When SiI₂ on the Si-terminated C49-TiSi₂(021) surface (a < c < b) is calculated with r²SCAN+rVV10//rev-vdW-DF2 (remark: the same calculation in rev-vdW-DF2 missed its lab check; an adsorbate has partly split; some starts fell apart, so it may be short-lived), the adsorption energy (negative if bound) is -2.58 eV and the formation energy (against HI(g), SiH4(g) and H2(g)) is -2.40 eV.
When the [001] step on the (110) surface of Ta (Im3̄m, No. 229) (one atomic layer in height, derived from (320) without reconstruction, steps separated by terraces of width 11.6 Å) is calculated with r²SCAN+rVV10 on rescaled PBEsol geometries (remark: this method missed its lab check), the step formation energy per period is 459 meV and the step formation energy per length is 139.1 meV/Å.
When the gas-phase reaction [Ti(NH2)4]2 → 2 Ti(NH2)4 is calculated with a collision-limit estimate on CCSD(T)//PBE0-D3(BJ) (remark: not checked against measurements), the log10 of an upper bound on the high-pressure rate constant in s⁻¹ (200 °C) is 7.3, the log10 of an upper bound on the high-pressure rate constant in s⁻¹ (300 °C) is 9.8 and the log10 of an upper bound on the high-pressure rate constant in s⁻¹ (400 °C) is 11.5.
When the gas-phase reaction Bi(NHMe)3 → Bi(NHMe)2 + NHMe is calculated with PBE0-D3(BJ), the Bi-N distance to the leaving ligand in the reactant is 2.134 Å, the total Wiberg-Mayer bond order to the leaving ligand is 0.84, the relaxed force constant of the bond that breaks is 217 N/m, the Bader charge on the leaving ligand in the reactant is -0.47 e and the electronic dissociation energy to unrelaxed fragments is 240 kJ/mol.
We ran r²SCAN with semicore states on an O atom (bonded to 1 In and 2 Ga at 1.86 to 2.28 Å) in low-density amorphous structure of InGaZnO₄ at 4.75 grams per cubic centimetre (quenched sample no. 2, free of defects) (remark: such values missed their lab check; a learned potential made the glass) and found that its quadrupole coupling C_Q of ¹⁷O is 6.35 MHz.
When SiHOH(a) → SiOH(a) + H(a) on the Si-terminated (112) face of the tetragonal polymorph of MoSi₂ is calculated with RPBE//rev-vdW-DF2, the activation barrier from the adsorbed reactant is 0.72 eV.
We ran ωB97X-D3(BJ) on the gas-phase protolysis SiCl(CH3)3 + CH3OH → Si(CH3)3(OCH3) + HCl and found that its activation entropy at 298 K and 1 bar (from separated reactants, singlet path) is -165.6 J/(mol K) and its zero-point contribution to the activation enthalpy (from separated reactants, singlet path) is 8.0 kJ/mol.
We ran DD-RSH-CAM on a Feᵢ center in ordered Hf₀.₅Zr₀.₅O₂ (P1̄, No. 2) (ordered alloy) (remark: a lower state may be missing; this method missed its lab check on levels) and found that its emission width at 300 K (electron capture at charge +3) is 0.87 eV.
We ran r²SCAN on Ta at the Σ19 (116) symmetric tilt grain boundary about [11̄0] in bcc Mo (solute concentration at the boundary of 1 atom/0.61 nm²) (remark: only its sign was checked against measurements) and found that its Rice-Wang change in the work of separation per solute atom (negative if embrittling) (solute at its most stable site on either fracture surface) is 0.30 eV and its change in the work of separation per area (solute at its most stable site on either fracture surface) is 0.08 J/m².
When the reaction Hf(NMe2)4 → C8H23HfN4* + H* (by C-H scission, on the surface's metal atoms; Hf(NMe2)4 = tetrakis(dimethylamido)hafnium) at a full inhibitor layer of butanal (bound by butanal → C4H7O* + ½ H2; 5.6 per nm²), less one molecule per cell, on bare TiN(100) (1.78 nm² cell, gas at 10 Pa) is calculated with transition-state theory on optB88-vdW//r²SCAN+rVV10 (remark: not checked against measurements; a higher saddle may lie on the way; an unconfirmed saddle; with estimated vibrations), the Arrhenius activation energy of the reaction from the adsorbed state (250 °C) is 2.32 eV, the log10 of the rate constant of the reaction from the adsorbed state in s⁻¹ (250 °C) is -14.6, the log10 of the reverse rate constant in s⁻¹ (250 °C) is 12.8 and the log10 of the reaction probability per collision (250 °C) is -24.9.
When MoBr₃(ads) on Mo₃Si(110) with Si termination is calculated with detailed balance with unit sticking on RPBE//rev-vdW-DF2 (remark: the same calculation in rev-vdW-DF2 missed its lab check on binding energies), the log10 of the desorption rate constant in s⁻¹ (200 °C) is -10.3, the log10 of the desorption rate constant in s⁻¹ (300 °C) is -5.3 and the log10 of the desorption rate constant in s⁻¹ (400 °C) is -1.9.
When the gas-phase dissociative ionization e⁻ + SeHPh → SePh⁺ + H + 2 e⁻ is calculated with B2GP-PLYP-D3(BJ)//ωB97X-D3(BJ) (remark: not checked against measurements), the thermochemical threshold energy at 0 K is 11.19 eV.
We ran HSE06 ΔSCF on r²SCAN geometries on an In atom (neighbours O at 2.01, 2.08 and 2.08 Å; H at 1.83 Å; nearest metal Ga at 3.17 Å; 1.83 Å from the defect) at an O vacancy holding one H (charge -1; as H on metal; the missing O was bonded to 2 In and 2 Zn; nearest metals In at 2.1 Å, Zn at 2.2 Å, Zn at 2.3 Å, In at 2.4 Å and In at 2.8 Å) in amorphous indium gallium zinc oxide with an atomic ratio of In:Ga:Zn = 4:2:3 (remark: not checked against measurements; a learned potential made the glass; it may ionize in a larger cell; metals trap two of the electrons, and in HSE06 such forms are almost never as stable as charge +1; without the cell's charged background, about 0.2 eV higher per unit of positive charge) and found that its core-level In 3d binding-energy shift (relative to its element's mean in the defect-free film) is 0.56 eV.
When an O atom (bonded to 2 In and 1 Zn; 3.60 Å from the defect) at interstitial H (charge -1; as a hydroxyl; nearest metals Zn at 2.3 Å, Ga at 2.5 Å, In at 2.5 Å, Zn at 2.7 Å and Ga at 2.8 Å) in amorphous indium gallium zinc oxide with an atomic ratio of In:Ga:Zn = 4:1:1 is calculated with HSE06 on r²SCAN geometries (remark: such values missed their lab check; a learned potential made the glass; it may ionize in a larger cell; metals trap two of the electrons, and in HSE06 such forms are almost never as stable as charge +1), the quadrupole coupling C_Q of ¹⁷O is 4.35 MHz.
We ran r²SCAN on tetragonal (P42/nmc) Hf0.5Zr0.5O2 with Er on 18.8% of the cation sites and compensating vacancies on 4.69% of the O sites (stress-free, one quasi-random Hf13Zr13Er6O61 cell) (remark: not checked against measurements; the tetragonal cell is distorted, and is tetragonal only on average; nearer to cubic than to tetragonal) and found that its shortest edge of the pseudocubic cell is 5.134 Å, its middle edge of the pseudocubic cell is 5.145 Å and its longest edge of the pseudocubic cell is 5.145 Å.
When the dipolar dissociation (DD) channel e⁻ + PbF₄ → F⁻ + [PbF₃]⁺ + e⁻ (gas phase) is calculated with CCSD(T)//ωB97X-D3(BJ) (remark: not checked against measurements), the thermochemical threshold energy at 0 K is 10.60 eV.